Simulation summary

Within DFT (PBEsol), the (0001) facet of RhNi3 (space group P63/mmc) (8.2-Å-thick slab) is found to have a work function Φ of 5.19 eV.
Ta replacing Hf (TaHf) in YAgHfS4 (space group Imma) (dopant: Ta, 12.5%) was studied in HISS (remark: doubtful), where its calculated maximum bandgap in the neighbourhood of the Fermi energy equals 1.311 eV.
A neutral F monovacancy (VF) in AgCuF6 (space group P312) (24 atoms/cell) was studied in r2SCAN+D4, where its total spin magnetic moment of the cell equals 1 μ_B and its maximum local spin moment equals 1.054 μ_B.
Within DFT (r2SCAN), the (110) surface of MgZrZn2 (space group P4/mmm) (10.9 Å film) is found to have a surface energy per unit area of 1.32 J/m^2.
K replacing La (KLa) (site 1 of 2) in La6Sb5Se (space group C2/m) (substituted fraction x = 1/18) was studied in DFT (LDA) (remark: doubtful: it includes the strain energy of another functional's geometry), where its ΔE_sub equals 2.38 eV.
Within mBEEF, Ti6Ir7Al16 (space group Fm-3m) is found to have a formation energy per atom of -0.86 eV atom⁻¹.
Zn replacing Cu (ZnCu) (11-fold site) in BaCu8P4 (space group P-1) (substituted fraction x = 1/16) was studied in DFT (r2SCAN), where its DOS near EF (about ±0.4 eV) equals 0.264 states/eV per atom.
Sc2PtNiZn4 (space group Amm2) was studied in DFT (PBEsol), where its DOS near EF (about ±0.4 eV) equals 0.533 states/eV per atom.